Computed values

PdTa5 in Cmmm by PBEsol -> volume 17 Å³ per atom
rock-salt ZrC in Fm-3m, -1.5% biaxial strain in the (110) plane by HSE06 -> computed band gap 0.0 eV
ordered In0.2Ga0.6Al0.2P in R3m by optPBE-vdW -> volume 22 Å³ per atom
GaNiPtSc in P-6m2 by r2SCAN -> resistivity from phonons at 300 K (in the basal plane) 23.93 μΩ cm, resistivity from phonons at 300 K (along c) 48.12 μΩ cm, electron-phonon coupling constant λ 0.528, electrons' mean free path at 300 K 4.545 nm
CdBeSe2 in I-42d by PET-OMAD-S (machine-learned potential) -> formation energy -0.7 eV per atom
MgCs2I2Br2 in I4/mmm by r2SCAN+D3(BJ)-ATM -> hole mass (harmonic mean over directions) 1.543 m_e, highest zone-centre vibration of the computed cell 192.4 cm⁻¹, energy of mixing from Cs2MgBr4 and Cs2MgI4 in the I4/mmm structure -24.93 meV/atom
ordered KAl0.5In0.5Te2 in I-42m by r2SCAN+D3(BJ)-ATM -> lowest optical phonon at the zone centre (negative if imaginary) 58.32 cm⁻¹, mean electronic relative permittivity 6.194, long-wavelength refractive index (mean over directions) 2.489
Zn4Mg2SeS4Te in P3 by r2SCAN -> hole mass (harmonic mean over directions) 0.433 m_e, highest zone-centre vibration of the computed cell 344.2 cm⁻¹, energy of mixing from Mg2Zn4S5Te and Mg2Zn4Se5Te in the P3 structure -0.170 meV/atom